Calculated properties

Formula, Symmetry, Case, Method, Remark, Result
In4N3Sb, Pmm2, -, LDA, -, density of states within about 0.4 eV of the Fermi level 0.175 states/eV per atom
Sc2MnNiAu8, I4/mmm, -, LDA, -, density of states within about 0.4 eV of the Fermi level 0.554 states/eV per atom; spin polarisation near the Fermi level -10.88 %; largest spin moment on one atom 3.699 μB
Re3FeB4, Pm, -, BEEF-vdW, -, density of states within about 0.4 eV of the Fermi level 0.588 states/eV per atom; spin polarisation near the Fermi level -20.77 %; largest spin moment on one atom 1.897 μB
Hf2ZrTa3Mn6, Cmmm, -, r2SCAN, -, density of states within about 0.4 eV of the Fermi level 0.730 states/eV per atom; spin polarisation near the Fermi level -51.61 %; largest spin moment on one atom 0.571 μB
Y6BiO12, R-3, -0.8% uniaxial strain along [0001], r²SCAN-L, -, density of states within about 0.4 eV of the Fermi level 0.605 states/eV per atom
HgCu2S2Te, P3m1, -, HSE06, -, density of states within about 0.4 eV of the Fermi level 0.487 states/eV per atom
HfMoSi4C6, Pmm2, -, SCAN, -, density of states within about 0.4 eV of the Fermi level 0.175 states/eV per atom
Zr6Cr3Ir2Au, Cmmm, -, AM05, -, density of states within about 0.4 eV of the Fermi level 0.864 states/eV per atom; spin polarisation near the Fermi level -29.57 %; largest spin moment on one atom 1.495 μB
In2PAs, C2/m, -, LDA, -, density of states within about 0.4 eV of the Fermi level 0.477 states/eV per atom
ZrTi4MoN6, P3m1, -, HSE06, -, density of states within about 0.4 eV of the Fermi level 0.367 states/eV per atom
Ba3CaAg4Sn4, C2, -, MS2, -, density of states within about 0.4 eV of the Fermi level 0.362 states/eV per atom
HfNb2N3, P-6m2, -, r2SCAN, -, density of states within about 0.4 eV of the Fermi level 0.278 states/eV per atom
Ti4FeZn, P4/mmm, -, vdW-DF-C09, -, density of states within about 0.4 eV of the Fermi level 0.818 states/eV per atom
RuIr3, Pm-3m, -, HSE06, -, density of states within about 0.4 eV of the Fermi level 0.706 states/eV per atom; highest zone-centre vibration of the computed cell 250.7 cm⁻¹
VPd3, Pm-3m, -, PBEsol+SOC, -, "density of states within about 0.4 eV of the Fermi level 1.046 states/eV per atom; largest spin moment on one atom 1.323 μB; largest orbital moment on one atom, in size 0.028 μB"
Mo5W, Cmmm, -, PBEsol, -, density of states within about 0.4 eV of the Fermi level 0.613 states/eV per atom; highest zone-centre vibration of the computed cell 258.1 cm⁻¹
NbCrC2, P4/mmm, -, PBEsol, -, density of states within about 0.4 eV of the Fermi level 0.625 states/eV per atom; spin polarisation near the Fermi level 37.92 %; highest zone-centre vibration of the computed cell 669.6 cm⁻¹; largest spin moment on one atom 1.646 μB; energy of mixing from NbC and CrC in the Fm-3m structure 125.1 meV/atom
Zr3Ta2Al, Cmmm, -, PBEsol, -, density of states within about 0.4 eV of the Fermi level 1.165 states/eV per atom; highest zone-centre vibration of the computed cell 301.1 cm⁻¹
TaB2, P6_3/mmc, -, WC, -, density of states within about 0.4 eV of the Fermi level 0.108 states/eV per atom
SrCaNi2Si2, P4mm, -, rSCAN, -, density of states within about 0.4 eV of the Fermi level 0.668 states/eV per atom
Ga2AlBi3, Pmm2, -, LDA, -, density of states within about 0.4 eV of the Fermi level 0.104 states/eV per atom
Co2ZnSi, Cmmm, -, PBEsol, doubtful: it relaxed to a cell whose proportions differ from the given one's by over 8%, density of states within about 0.4 eV of the Fermi level 0.513 states/eV per atom
Ta2TiMo9, Immm, -, LDA, -, density of states within about 0.4 eV of the Fermi level 0.560 states/eV per atom
TiNb2AlC2, P6_3/mmc, -, HSE06, -, density of states within about 0.4 eV of the Fermi level 0.245 states/eV per atom